DFT results

Q: What does rev-vdW-DF2 give for CdPbS2 (P4/mmm, #123)?
A: The volume is 23.5 Å³/atom.

Q: What does r²SCAN give for WCo5 (P-62m) (remark: doubtful)?
A: The volume is 11.3 Å³/atom.